Simulation summary

At the transition-state theory on HSE06-D3(BJ)//r2SCAN+rVV10 level, the reaction O-H* + MoCl5 → O-MoCl4* + HCl at a full inhibitor layer of acetylacetone (enol) (bound by Hacac + OH* → C5H7O2* + H2O; 3.3 per nm²) on amorphous HfO₂ with 6.7 OH/nm² (supercell area 1.19 nm², p_gas = 10 Pa) (remark: not checked against measurements; from a constrained structure, not a true saddle; one patch of a glass that a learned potential made; with estimated vibrations) shows a log10 of the probability of reaction per gas-surface collision at 400 °C of -5.8.